Simulation summary

1. unimolecular decomposition of SOF(g) to SF(g) and O(g): r2SCAN-D4//ωB97X-D3(BJ) (remark: not checked against measurements) BDE at 0 K 5.61 eV
2. gas-phase C<sub>2</sub>H<sub>4</sub>⁺ formation via e⁻ + GeH<sub>2</sub>(C<sub>2</sub>H<sub>4</sub>) → GeH<sub>2</sub> + C<sub>2</sub>H<sub>4</sub>⁺ + 2e⁻: ωB97M-V//ωB97X-D3(BJ) (remark: not checked against measurements) thermochemical onset at 0 K 10.90 eV
3. amorphous InGaZnO_x (In/Ga/Zn molar ratio 2/1/2), Zn atom (bonded to 4 O; 2.98 Å from the defect) at interstitial H (charge -1; as H on metal; nearest metals Ga at 1.7 Å, Ga at 1.8 Å, In at 2.7 Å, Zn at 3.0 Å and Ga at 3.3 Å): r2SCAN (remark: such values missed their lab check; a learned potential made the glass; usually not the lowest form at this charge) nuclear quadrupole coupling constant C_Q of ⁶⁷Zn -29.9 MHz, asymmetry η<sub>Q</sub> of the quadrupole coupling tensor 0.10
4. hydroxylated monoclinic HfO2(-111), with 2.3 terminal OH and 2.3 bridging OH per nm², band of the antisymmetric Hf-O stretch of O bonded to three Hf (mixed with the antisymmetric Hf-O stretch of O bonded to two Hf; one mode per cell) at the reacting site after the step O-H* + O-HfCl3* → (O)2HfCl2* + HCl (earlier: HfCl4 binds at O-H and loses Cl as HCl), 1.3 nm² cell: PBEsol (remark: the product may have lower forms) ⟨d⟩ of the stretching bonds 1.951 Å